Calculated properties

MACE-MPA-0 (machine-learned potential) gives the bismuth iron aluminum oxide Bi2FeAlO6 (R3) ((0001) plane strained biaxially by +2%) (remark: not the ground state) an average volume per atom of 12.7 Å^3/atom.